Calculated properties

* monoclinic ZrO2 (P21/c), N on O's site next to interstitial F, charge -1, spin 1/2, on the O site with 3 Zr at a mean 2.09 Å, about C1 symmetry, nucleus: Zr with 6 O at 2.05 to 2.32 Å and 1 N at 2.18 Å, 2.18 Å from the atom with the most spin: HSE (remark: this charge is never the stable one; the isotropic part is numerically unsure by about 3 MHz; the isotropic part lacks core polarization) smallest-magnitude principal value of the ⁹¹Zr hyperfine tensor 8.59 MHz, intermediate-magnitude principal value of the ⁹¹Zr hyperfine tensor 9.02 MHz, zirconium-91 principal hyperfine coupling (largest in magnitude) 10.2 MHz